orthorhombic ordered Sn0.75Si0.25O2 (space group Immm), Imm2 ordering by PBEsol → volume 11.0 Å³/atom
NiZnInBi (space group P3m1), +1.5% biaxial strain in the (0001) plane by PET-MAD-S 1.6 (machine-learned potential) → volume 20.7 Å³/atom